Calculated properties

Si(110) slab with H atoms on the remaining surface sites, band of the twist of SiH2 bonded to C and Si (mixed with the rock of CH3 bonded to Si; bend of SiH bonded to three Si; one mode per cell) at the reacting site after the step SiH3CH3(g) → SiH2CH3* + H* (at two bonded surface atoms (bare Si and bare Si)), computational cell 1.3 nm² in area; r2SCAN+rVV10 (remark: the product may have lower forms); relative contribution of the named vibration to the band 56 %
amorphous SiO2 with 4.1 OH per nm², band of the antisymmetric Mo-Cl stretch of Cl bonded to Mo (mixed with the skeletal bend at Mo bonded to four Cl and two O; skeletal bend at Si bonded to four O; 2 modes per cell) at the reacting site before the step O-H* + O-MoCl4* → (O)2MoCl3* + HCl (earlier: MoCl5 binds at O-H and loses Cl as HCl), 1.5 nm² cell; r2SCAN+rVV10 (remark: one small patch, and a learned potential made the glass; less sure, as it couples to atoms that were held); relative contribution of the named vibration to the band 42 %